Computed values

Within DFT-r2SCAN, an ordered alloy with Al on 1 of 4 Ga sites in GaAs (space group F-43m) (neutral Ga3AlAs4 cell of symmetry P-43m, in tension along [111], other stresses relaxed) is found to have a true stress at 15% elongation of 13.4 GPa, a true stress at 16.2% elongation of 13.3 GPa, a true stress at 16.9% elongation of 13.3 GPa and a true stress at 17.5% elongation of 12.9 GPa.
Within transition-state theory on RPBE//r²SCAN+rVV10, the etch step (*Ge)2(*GeF)SiF + HF(g) → (*Ge)(*GeF)SiF2 + *GeH (HF breaking the Si-Ge back bond; Ge in place of three of the site's Si neighbours) on Si(100)-(2×1), with one F on each dimer atom (1.18 nm² cell) (remark: r2SCAN+rVV10 missed its lab check on barriers) is found to have a log10 of the reaction rate per free site in s⁻¹ from the gas phase at 1 Torr and 25 °C of -20.7, a log10 of the reaction rate per free site in s⁻¹ from the gas phase at 1 Torr and 250 °C of -10.6 and a log10 of the reaction rate per free site in s⁻¹ from the gas phase at 1 Torr and 600 °C of -5.1.
Within ωB97M-V//ωB97X-D3(BJ), the gas-phase dissociation CoCp(N2)⁻ → Co(N2)⁻ + Cp (remark: not checked against measurements; spin-contaminated) is found to have an energy change on dissociation at 0 K of 3.48 eV.
Within r²SCAN with HSE06 band edges, a B_Ba center in rhombohedral BaTiO3 (space group R3m) (chemical potentials referenced to the elemental phases) (remark: not checked against measurements) is found to have a formation energy ΔE_f with the Fermi level at the center of the bandgap of 3.19 eV and a thermodynamically stable charge state at E_F = E_VBM + E_g/2 of 1 e.